First-principles data

PBEsol on HSE06 geometries run on InGaZnO4 (P2/m), vacancy of Ga, Ga and Zn ordered in rows, charge -2, spin 1/2, about Cs symmetry, nucleus: In with 6 O at 2.09 to 2.25 Å, 4.81 Å from the atom with the most spin, mean of 2 alike (remark: this charge is never the stable one; a lower, rearranged state exists; the state is in doubt) finished: CQ(¹¹⁵In) = 186 MHz, integrated spin magnetization in the atom's Voronoi volume = 0.000 electrons
DD-PBE0 on HSE06 geometries run on bixbyite In2O3, N_O-Ge_In, charge +1, spin 1/2, on the In site with 6 O at a mean 2.18 Å, about C1 symmetry, nucleus: In with 5 O at 2.14 to 2.22 Å and 1 N at 2.21 Å, 2.21 Å from the atom with the most spin (remark: this charge is never the stable one) finished: CQ(¹¹⁵In) = 132 MHz, integrated spin magnetization in the atom's Voronoi volume = -0.005 electrons